AgNi4Zr (space group F-43m) / optB86b-vdW+SOC / density of states N(E) averaged over approximately E_F ± 0.4 eV: 0.767 states/eV per atom
Ni7Cr (space group P4/mmm) / GAM / density of states N(E) averaged over approximately E_F ± 0.4 eV: 1.698 states/eV per atom / spin polarization near the Fermi level: -8.30 % / maximum local spin moment: 1.857 μB
GaCuZrGe (space group P4/nmm) / r²SCAN / density of states N(E) averaged over approximately E_F ± 0.4 eV: 0.466 states/eV per atom
TiNi2Cu (space group P4/mmm), Pt substituting for Ni, 6.25% Pt / HSE / density of states N(E) averaged over approximately E_F ± 0.4 eV: 0.297 states/eV per atom
La5Sb3Br (space group P63/mcm), neutral missing bromine atom (VBr), periodic cell with 36 atoms / GGA-PBEsol / density of states N(E) averaged over approximately E_F ± 0.4 eV: 0.834 states/eV per atom
GaIn2Al2Pt (space group P-4m2) / r2SCAN+SOC / density of states N(E) averaged over approximately E_F ± 0.4 eV: 0.274 states/eV per atom / ΔE_mix vs. P4/mmm PtAl4Ga and P4/mmm PtIn4Ga: 73.25 meV atom⁻¹
LaIrZn (space group P31m) / HSE / density of states N(E) averaged over approximately E_F ± 0.4 eV: 0.384 states/eV per atom
In3Cu2Au3Pd (space group P-62m), neutral antisite gold on the indium sublattice (AuIn), periodic cell with 27 atoms / HSE / density of states N(E) averaged over approximately E_F ± 0.4 eV: 0.276 states/eV per atom
Ru3HfSc2 (space group P4/mmm), neutral antisite scandium on the hafnium sublattice (ScHf), periodic cell with 24 atoms / HSE / density of states N(E) averaged over approximately E_F ± 0.4 eV: 0.468 states/eV per atom
Ga3Sc9O2 (space group P-3m1) / HSE / density of states N(E) averaged over approximately E_F ± 0.4 eV: 0.712 states/eV per atom
Mo3W4 (space group R3m), neutral missing tungsten atom (VW) (next to 5 Mo and 3 W), periodic cell with 28 atoms / HSE / density of states N(E) averaged over approximately E_F ± 0.4 eV: 0.413 states/eV per atom
ZrNbNiP (space group P21/m), neutral Zr vacancy, 32-atom cell / GGA-PBEsol / density of states N(E) averaged over approximately E_F ± 0.4 eV: 0.772 states/eV per atom
1T-silicon ditelluride (space group P-3m1) / HSEsol / density of states N(E) averaged over approximately E_F ± 0.4 eV: 0.321 states/eV per atom
InPd2S3 (space group P-3m1), lead on the indium site (PbIn), substituted fraction x = 1/6 / r2SCAN+rVV10 / density of states N(E) averaged over approximately E_F ± 0.4 eV: 0.440 states/eV per atom
NiTiSc (space group P-62m) / HSE / density of states N(E) averaged over approximately E_F ± 0.4 eV: 0.500 states/eV per atom
Cr2Sc2CSi2 (space group C2/m), neutral antisite chromium on the scandium sublattice (CrSc), periodic cell with 28 atoms / r²SCAN (remark: doubtful) / density of states N(E) averaged over approximately E_F ± 0.4 eV: 0.461 states/eV per atom / spin polarization near the Fermi level: 11.17 % / net magnetic moment of the simulation cell (spin only): 3.275 μB / maximum local spin moment: 3.040 μB
Ir3HfB4 (space group P63/m), neutral antisite boron on the iridium sublattice (BIr), periodic cell with 32 atoms / MS1 / density of states N(E) averaged over approximately E_F ± 0.4 eV: 0.224 states/eV per atom
TiPd9Te2 (space group P4/mmm) / MGGAC / density of states N(E) averaged over approximately E_F ± 0.4 eV: 0.682 states/eV per atom
ZrHfCTe (space group P-3m1), titanium on the hafnium site (TiHf), substituted fraction x = 1/8 / r2SCAN+SOC / density of states N(E) averaged over approximately E_F ± 0.4 eV: 0.264 states/eV per atom
Mg4As3 (space group I-43d), silver on the magnesium site (AgMg), substituted fraction x = 1/16 / GGA-PBEsol / density of states N(E) averaged over approximately E_F ± 0.4 eV: 0.116 states/eV per atom
Ge3Si2C (space group P3m1), gallium on the silicon site (GaSi) (site 1 of 2), substituted fraction x = 1/18 / DFT-LDA / density of states N(E) averaged over approximately E_F ± 0.4 eV: 0.102 states/eV per atom
YIrSn (space group Pnma), Cu substituting for Ir, 1 in 8 / HSE / density of states N(E) averaged over approximately E_F ± 0.4 eV: 0.442 states/eV per atom
In5N3P2 (space group Cm), lead on the indium site (PbIn) (site 3 of 5), substituted fraction x = 1/15 / r2SCAN+SOC / density of states N(E) averaged over approximately E_F ± 0.4 eV: 0.102 states/eV per atom
ordered HfTa0.25Nb0.75N2 (space group Pm), tungsten on the hafnium site (WHf) (site 3 of 4), substituted fraction x = 1/8 / r²SCAN / density of states N(E) averaged over approximately E_F ± 0.4 eV: 0.252 states/eV per atom
FeSc6Te2 (space group P-62m) / GGA-PBEsol / density of states N(E) averaged over approximately E_F ± 0.4 eV: 1.025 states/eV per atom
ZnTiMg (space group P4/nmm), indium on the magnesium site (InMg), substituted fraction x = 1/8 / GGA-PBEsol / density of states N(E) averaged over approximately E_F ± 0.4 eV: 0.761 states/eV per atom
AuIrSr2C (space group P4/mmm), potassium on the strontium site (KSr), substituted fraction x = 1/12 / HSE / density of states N(E) averaged over approximately E_F ± 0.4 eV: 0.259 states/eV per atom
SnPd4YMg2 (space group R-3m), neutral missing magnesium atom (VMg), periodic cell with 32 atoms / GGA-PBEsol / density of states N(E) averaged over approximately E_F ± 0.4 eV: 0.383 states/eV per atom
Sn2NiAuPd (space group P3m1), antimony on the tin site (SbSn) (next to 3 Ni and 3 Pd), substituted fraction x = 1/12 / AM05 / density of states N(E) averaged over approximately E_F ± 0.4 eV: 0.394 states/eV per atom
IrTi3O (space group Cmcm) / BLYP / density of states N(E) averaged over approximately E_F ± 0.4 eV: 0.703 states/eV per atom
SnGaMg14 (space group P-6m2) / BLYP / density of states N(E) averaged over approximately E_F ± 0.4 eV: 0.419 states/eV per atom
Al8CuPt2Ru (space group P422), cobalt on the platinum site (CoPt) (next to 8 Al and 2 Cu), substituted fraction x = 1/8 / r2SCAN+rVV10 (remark: doubtful: the cells may differ in a second way, such as a distortion that only some of them made, so their differences needn't come from the stated change) / density of states N(E) averaged over approximately E_F ± 0.4 eV: 0.370 states/eV per atom